| Compound | Functional | Remark | Standard deviation across sites adjoining voids of the lowest barrier height ΔE‡ for one-step relocation of O2 (net charge 0) [eV] |
|---|---|---|---|
| molecular O2 interstitial defect in amorphous GaZnO (Ga/Zn = 1/5) | DFT-HSE06 | a learned potential made the glass; not checked against measurements; it may sooner change its charge at most sites; a lower hop is often missed; one hop doesn't show how mobile it is | 0.48 |